First-principles data

[DFT-HSE06] tetragonal HfPd6Ag (P4/mmm, #123), substitutional Mg impurity at the Ag site, 1/4 substitution: electronic DOS in a window of about ±0.4 eV centered on the Fermi energy = 0.498 states/eV per atom
[DFT-HSE06] tetragonal V2CrMn (P4/mmm, #123), substitutional Mo impurity at the Cr site, 1/8 substitution: electronic DOS in a window of about ±0.4 eV centered on the Fermi energy = 0.482 states/eV per atom
[DFT-PBEsol] trigonal BaZn2Sb2 (P-3m1, #164): electronic DOS in a window of about ±0.4 eV centered on the Fermi energy = 0.084 states/eV per atom
[DFT-HSE06] monoclinic MgZr3Pt2PdAl2 (Cm, #8), neutral Mg-on-Pt antisite defect, 27 atoms per supercell: electronic DOS in a window of about ±0.4 eV centered on the Fermi energy = 0.398 states/eV per atom
[DFT-PBEsol] orthorhombic LaZn2In (Pmma, #51), substitutional Ge impurity at the In site, 1/8 substitution: electronic DOS in a window of about ±0.4 eV centered on the Fermi energy = 0.476 states/eV per atom
[DFT-PBEsol] tetragonal CaScAu4 (P4/mmm, #123), substitutional Pt impurity at the Au site (next to 5 Au, 4 Ca and 1 Sc), 1/16 substitution: electronic DOS in a window of about ±0.4 eV centered on the Fermi energy = 0.455 states/eV per atom
[GFN1-xTB (tight binding)] WTiMo2Se7S (P1), far pair (remark: doubtful: it relaxed to a cell whose proportions differ from the given one's by over 8%): electronic DOS in a window of about ±0.4 eV centered on the Fermi energy = 0.474 states/eV per atom, defect–defect interaction energy (negative if attractive) = 0.083 eV
[DFT-r2SCAN] monoclinic Nb3B4 (C2/m, #12), substitutional F impurity at the B site (9-fold site), 1/20 substitution: electronic DOS in a window of about ±0.4 eV centered on the Fermi energy = 0.284 states/eV per atom
[DFT (LDA)] Y2ScCu3 (P4/mmm), neutral Sc vacancy, 24-atom cell: electronic DOS in a window of about ±0.4 eV centered on the Fermi energy = 0.795 states/eV per atom
[DFT-PBEsol] Nb4C2SiGe (P-6m2), P substituting for C, 1 in 8: electronic DOS in a window of about ±0.4 eV centered on the Fermi energy = 0.391 states/eV per atom
[r2SCAN+SOC] monoclinic Ca2Zn3In (Cm, #8), substitutional Ga impurity at the In site, 1/4 substitution: electronic DOS in a window of about ±0.4 eV centered on the Fermi energy = 0.437 states/eV per atom
[DFT-r2SCAN] tetragonal MnGaGe (P4/nmm, #129), substitutional Sn impurity at the Ge site, 1/8 substitution: electronic DOS in a window of about ±0.4 eV centered on the Fermi energy = 0.440 states/eV per atom, spin polarization around the Fermi energy = -26.68 %, total spin moment m_s of the cell = 26.11 Bohr magnetons, highest spin moment of any atom = 3.486 Bohr magnetons
[DFT-PBEsol] tetragonal Co4PdSe8 (I-4m2, #119), substitutional Zn impurity at the Co site, 1/8 substitution: electronic DOS in a window of about ±0.4 eV centered on the Fermi energy = 0.606 states/eV per atom
[DFT-PBEsol] orthorhombic La2Cu2O5 (Pbam, #55), substitutional Nb impurity at the La site, 1/8 substitution: electronic DOS in a window of about ±0.4 eV centered on the Fermi energy = 0.230 states/eV per atom
[DFT-r2SCAN] tetragonal SrNb5O8 (P4/m, #83), neutral vacancy on the O sublattice (site 2 of 2), 28 atoms per supercell: electronic DOS in a window of about ±0.4 eV centered on the Fermi energy = 0.198 states/eV per atom
[HISS] orthorhombic Mg2YAg (Cmcm, #63): electronic DOS in a window of about ±0.4 eV centered on the Fermi energy = 0.492 states/eV per atom
[DFT (LDA)] tetragonal W4Ag (I4/m, #87): electronic DOS in a window of about ±0.4 eV centered on the Fermi energy = 0.799 states/eV per atom
[DFT-HSE06] monoclinic Ru5Rh4Pt (Pm, #6), neutral Ru-on-Rh antisite defect (next to 2 Pt, 6 Rh and 4 Ru), 40 atoms per supercell: electronic DOS in a window of about ±0.4 eV centered on the Fermi energy = 0.887 states/eV per atom
[MGGAC] rhombohedral Rh2PtNiAl4 (R-3m, #166), neutral Ni-on-Pt antisite defect, 32 atoms per supercell: electronic DOS in a window of about ±0.4 eV centered on the Fermi energy = 0.497 states/eV per atom
[DFT-r2SCAN] tetragonal Nb5As4 (I4/m, #87), substitutional Ti impurity at the Nb site (12-fold site), 1/15 substitution: electronic DOS in a window of about ±0.4 eV centered on the Fermi energy = 0.461 states/eV per atom
[HISS] HfSeTe (Cm), neutral Hf vacancy (next to 4 Se and 2 Te), 27-atom cell: electronic DOS in a window of about ±0.4 eV centered on the Fermi energy = 0.298 states/eV per atom
[DFT-r2SCAN] tetragonal Sc2Ni9Ga (P4/mmm, #123), substitutional Zn impurity at the Ni site (site 3 of 4), 1/36 substitution: electronic DOS in a window of about ±0.4 eV centered on the Fermi energy = 0.608 states/eV per atom, spin polarization around the Fermi energy = -46.30 %, highest spin moment of any atom = 0.453 Bohr magnetons
[DFT-HSE06] trigonal Zr3Co8In (P3m1, #156), substitutional Hf impurity at the Zr site (next to 12 Co and 4 Zr), Hf doping level: 11.1% (remark: doubtful: the cell isn't fully relaxed): electronic DOS in a window of about ±0.4 eV centered on the Fermi energy = 0.388 states/eV per atom, spin polarization around the Fermi energy = -2.04 %, total spin moment m_s of the cell = 37.38 Bohr magnetons, highest spin moment of any atom = 2.084 Bohr magnetons
[r2SCAN+SOC] monoclinic Ca2Nb3O8 (C2/m, #12), substitutional Ta impurity at the Nb site (site 2 of 2), 1/6 substitution (remark: doubtful: the average over energy may be far from the value at the Fermi level itself, and can even change the other way): electronic DOS in a window of about ±0.4 eV centered on the Fermi energy = 0.165 states/eV per atom
[DFT-HSE06] orthorhombic ScCu2Si (Cmcm, #63), neutral Si-on-Cu antisite defect, 32 atoms per supercell: electronic DOS in a window of about ±0.4 eV centered on the Fermi energy = 0.245 states/eV per atom
[r2SCAN+SOC] hexagonal NbMoCN (P-6m2, #187): electronic DOS in a window of about ±0.4 eV centered on the Fermi energy = 0.352 states/eV per atom
[MS-PBEl] Ta6W2SeSTe14 (Pm) (remark: doubtful: the cells may differ in a second way, such as a distortion that only some of them made, so their differences needn't come from the stated change): electronic DOS in a window of about ±0.4 eV centered on the Fermi energy = 0.566 states/eV per atom
[HSE12s] orthorhombic Sc3NiC4 (Immm, #71): electronic DOS in a window of about ±0.4 eV centered on the Fermi energy = 0.174 states/eV per atom
[DFT-r2SCAN] Ti3N (P6322), neutral Ti vacancy, 24-atom cell: electronic DOS in a window of about ±0.4 eV centered on the Fermi energy = 0.804 states/eV per atom
[DFT-PBEsol] Zr3W3N4 (C2), neutral W vacancy (site 1 of 2), 30-atom cell: electronic DOS in a window of about ±0.4 eV centered on the Fermi energy = 0.375 states/eV per atom
[MS-B86bl] Si5C2Sn3 (Cm), neutral Sn-on-Si antisite (next to 3 Si and 1 Sn), 30-atom cell: electronic DOS in a window of about ±0.4 eV centered on the Fermi energy = 0.192 states/eV per atom
[DFT-PBEsol] triclinic Co7RhZn4B4 (P1, #1): electronic DOS in a window of about ±0.4 eV centered on the Fermi energy = 0.750 states/eV per atom, ΔE_mix vs. Cmcm Rh2ZnB and Cmcm Co2ZnB = 13.77 meV per atom